ωB97M-V/SMD//B3LYP-D4 predicts that the second transition state in the aqueous cleavage of the Ga-Sb bond of GaCl2(H2O)-SbH2 (a cluster model of GaSb) by HF (3 further explicit waters, etchant at 1 mol/L, a path on which the metal first binds the new group; at this point: H transfer) has a Ga-Sb Wiberg bond order (bond to the leaving group) of 0.86, an intrinsic atomic orbital charge on the central Ga of 0.78 e and an intrinsic atomic orbital charge on the leaving Sb of 0.54 e.
ωB97M-V/SMD//B3LYP-D4 gives the second intermediate of Ga-Sb bond breaking in the aqueous etching of GaSb by HF (modeled with the Ga(OH)$_{2}$(H$_{2}$O)-SbH$_{2}$ cluster) (3 further explicit waters, etchant at 1 mol/L, a path on which the metal first binds the new group; at this point: with the bond broken and a new group other than water on the metal) a Ga-Sb Wiberg bond order (bond to the leaving group) of 0.04, an intrinsic atomic orbital charge on the central Ga of 1.48 e, an intrinsic atomic orbital charge on the leaving Sb of -0.47 e and a Ga-F Wiberg bond order (new bond) of 0.61.
ωB97M-V/SMD//B3LYP-D4 gives the intermediate for Ga-Sb bond breaking in wet etching of GaSb by aqueous OH⁻ (cluster model Ga(OH)$_{2}$(H$_{2}$O)-SbH$_{2}$) (3 further explicit waters, etchant at 1 mol/L, hydrolysis; at this point: with the bond broken and no new group other than water on the metal) a Ga-Sb Wiberg bond order (bond to the leaving group) of 0.04, an intrinsic atomic orbital charge on the central Ga of 1.37 e and an intrinsic atomic orbital charge on the leaving Sb of -0.52 e.
ωB97M-V/SMD//B3LYP-D4 gives the second transition state of water attack on the GaSb model cluster Ga(OH)$_{2}$(H$_{2}$O)-SbH$_{2}$ in aqueous solution (Ga–Sb cleavage pathway) (3 further explicit waters, in pure water, hydrolysis; at this point: Ga-O forms and Ga-Sb breaks) a Ga-Sb Wiberg bond order (bond to the leaving group) of 0.66, an intrinsic atomic orbital charge on the central Ga of 1.12 e, an intrinsic atomic orbital charge on the leaving Sb of 0.66 e and a Ga-O Wiberg bond order (forming bond) of 0.11.
ωB97M-V/SMD//B3LYP-D4 gives TS3 for Ga–Sb cleavage by HF in the GaSb cluster model GaCl$_{2}$(H$_{2}$O)-SbH$_{2}$ in aqueous solution (3 further explicit waters, etchant at 1 mol/L, a path on which the metal first binds the new group; at this point: Ga-Sb breaks) a Ga-Sb Wiberg bond order (bond to the leaving group) of 0.46, an intrinsic atomic orbital charge on the central Ga of 0.95 e and an intrinsic atomic orbital charge on the leaving Sb of 0.54 e.
ωB97M-V/SMD//B3LYP-D4 predicts that TS1 for Ga-Sb hydrolysis of Ga(OH)$_{2}$(H$_{2}$O)-SbH$_{2}$ (GaSb cluster model) in water (3 further explicit waters, in pure water, hydrolysis; at this point: H transfer) has a Ga-Sb Wiberg bond order (bond to the leaving group) of 0.78, an intrinsic atomic orbital charge on the central Ga of 1.09 e and an intrinsic atomic orbital charge on the leaving Sb of 0.38 e.
ωB97M-V/SMD//B3LYP-D4 gives the transition state in the aqueous cleavage of the Ga-Sb bond of GaCl2(H2O)-SbH2 (a cluster model of GaSb) by OH⁻ (3 further explicit waters, etchant at 1 mol/L, hydrolysis; at this point: Ga-O forms, Ga-Sb breaks and 2 H transfers) a Ga-Sb Wiberg bond order (bond to the leaving group) of 0.79, an intrinsic atomic orbital charge on the central Ga of 0.77 e, an intrinsic atomic orbital charge on the leaving Sb of 0.35 e and a Ga-O Wiberg bond order (forming bond) of 0.42.
ωB97M-V/SMD//B3LYP-D4 predicts that the TS2 structure on the Ga–Sb cleavage pathway of Ga(OH)$_{2}$(H$_{2}$O)-SbH$_{2}$ (a molecular model of GaSb) reacting with HBr in water (3 further explicit waters, etchant at 1 mol/L, its parts already together, direct path with no adduct; at this point: Ga-Br forms and Ga-Sb breaks) has a Ga-Sb Wiberg bond order (bond to the leaving group) of 0.71, an intrinsic atomic orbital charge on the central Ga of 0.99 e, an intrinsic atomic orbital charge on the leaving Sb of 0.69 e and a Ga-Br Wiberg bond order (forming bond) of 0.48.